crystal, symmetry, theory, result
orthorhombic Pb3SiGe4, #38, PET-MAD-S 1.6 (machine-learned potential), shear modulus (Hill average) 21.63 GPa; Young's modulus (Hill average) 56.64 GPa; Poisson's ratio (Hill average) 0.309; longitudinal speed of sound in a polycrystal 3.422 km/s; transverse speed of sound in a polycrystal 1.798 km/s; elastic Debye temperature 194.5 K
tetragonal InLiS2, #115, PET-MAD-S 1.6+D3(BJ) (machine-learned potential), shear modulus (Hill average) 18.44 GPa; Young's modulus (Hill average) 48.66 GPa; elastic constant C11 89.47 GPa; elastic constant C12 18.98 GPa; elastic constant C13 34.97 GPa; elastic constant C33 52.88 GPa